| Formula | Case | Functional | Remark | Electron optical effective mass along a from the rigid bands of the pristine host at equal carrier density [m_0] | Conductivity effective mass along b for the undoped host with rigid bands filled to the same electron concentration [m_0] | Electron optical mass parallel to c for the rigid-band host at equal carrier concentration [m_0] |
|---|---|---|---|---|---|---|
| MgZnO₂(Pmc21):Mo_Mg 6.25%, 1.3×10²¹ cm⁻³ | ordered alloy, periodic array of neutral dopants, at the undoped r2SCAN lattice, site symmetry 1, no spin-orbit coupling | r2SCAN meta-GGA | the same calculation in HSE06 missed its lab check; another form is close in energy, and other methods may prefer it | 0.496 | 0.516 | 0.505 |